Calculated properties

Within r2SCAN ΔSCF on r2SCAN+rVV10 geometries, a C atom (bonded to 3 C and Ru) of intact adsorbed Ru(EtCp)2 on bare, unpassivated (001) surface of the monoclinic polymorph of HfO2 (areal coverage of 0.95 per square nanometer) (remark: its lab check passed, but had no case like this; the surface is metastable, as it has a lower form; partly dissociated, with a bond stretched by over 18%; a bond of the surface opens) is found to have a C 1s binding energy (referenced to the vacuum level of the adsorbate-free surface, calibrated to one measured line) of 290.63 eV. Within PBEsol ΔSCF on r2SCAN+rVV10 geometries, a C atom (bonded to 3 H and C; one of 2 alike) of intact adsorbed HNEt2 on bare α-Al2O3(0001) (coverage 0.73 per nm²) is found to have a C 1s binding energy (referenced to the vacuum level of the adsorbate-free surface, calibrated to one measured line) of 290.21 eV. Within HSE06 ΔSCF on r2SCAN+rVV10 geometries, a C atom (in C8H12Pt; bonded to H and 2 C, and to Si of the surface) of reacted Pt(MeCp)Me3 (split into C9H15Pt (on N and Si) and H (on N)) on clean β-Si3N4(0001) slab (areal coverage of 0.67 per square nanometer) (remark: its lab check passed, but had no case like this; the surface is metastable, as it has a lower form; other products may be lower) is found to have a C 1s binding energy (referenced to the vacuum level of the adsorbate-free surface, calibrated to one measured line) of 289.90 eV.